Calculated properties

[r2SCAN] ordered Ga0.5Al0.5As0.5Sb0.5 (Pmc2_1): minimum optical phonon frequency ω_min at the Γ point (imaginary modes negative) = 53.87 cm^-1, average lattice thermal conductivity at room temperature = 27.50 W/(m·K), κl,avg (300 K, no isotope scattering) = 28.05 W/(m·K)